DFT results

When a (100)-oriented surface of Ba₃Ti₂O₇ (Fmm2) is calculated with DFT (r2SCAN), the VBM depth below vacuum is 3.38 eV. When a (100)-oriented surface of Ba₄Pd₂Ge (I-42d) is calculated with DFT (r2SCAN), the VBM depth below vacuum is 2.04 eV. We ran DFT (r2SCAN) on a (010)-oriented surface of AgGaS₂ (Pmc2₁) and found that its VBM depth below vacuum is 5.43 eV. We ran r²SCAN+rVV10 on a (10-14)-oriented surface of CaGa₂As₂ (R-3m) and found that its VBM depth below vacuum is 3.45 eV. We ran DFT (r2SCAN) on a (10-1)-oriented surface of CaSiTeO₆ (P2₁/c) and found that its VBM depth below vacuum is 7.14 eV. We ran r²SCAN+rVV10 on the (001) surface of Cu2PaTe3 (Cmcm) and found that its VBM depth below vacuum is 5.10 eV. We ran r²SCAN+rVV10 on a (0001)-oriented surface of ScSbO₃ (R-3) and found that its VBM depth below vacuum is 5.59 eV. We ran r²SCAN+U on a (100)-oriented surface of KFePtO₄ (P2/c) and found that its VBM depth below vacuum is 2.10 eV. When the (110) surface of BaPdS2 (Cmcm) is calculated with r²SCAN+rVV10, the VBM depth below vacuum is 3.44 eV. When a (010)-oriented surface of Ag₃SbSe₂S₂ (Pmn2₁) is calculated with r²SCAN+rVV10, the VBM depth below vacuum is 5.53 eV. We ran r²SCAN+rVV10 on the (11-20) surface of GaAl4As5 (R3m) and found that its VBM depth below vacuum is 5.62 eV. We ran DFT (r2SCAN) on the (10-11) surface of CaNb2O6 (P-3) and found that its VBM depth below vacuum is 7.52 eV.